Computed values

a test of r2SCAN's magnetic order (no splitting calculated) predicts that LiCuFeF6 (P42nm) has a mean altermagnetic spin-splitting energy calculated with the HSE06 hybrid functional of 0.000 eV.